Simulation summary

formula	symmetry	method	result
HfBa₂GeO₆	No. 225	an optimally tuned hybrid (PBE-based)	tuned SR EXX fraction 24.7 %; spatial spread of the Wannier orbital on which the hybrid functional is tuned 1.46 Å²
NiCa₈	No. 164	PBE	ρ_calc 1.82 g cm⁻³; formation energy ΔEcp relative to the most competing phases 4 meV atom⁻¹; cohesive energy Ec 2.26 eV per atom; total DOS at the Fermi energy 0.87 per eV per atom
CoHf₂	No. 140	PBE	ρ_calc 12.74 g cm⁻³; cohesive energy Ec 6.24 eV per atom; total DOS at the Fermi energy 1.09 per eV per atom
HfLu₂O₄S	No. 63	r2SCAN	ρ_calc 9.43 g cm⁻³; formation energy ΔEcp relative to the most competing phases 99 meV atom⁻¹; cohesive energy Ec 7.15 eV per atom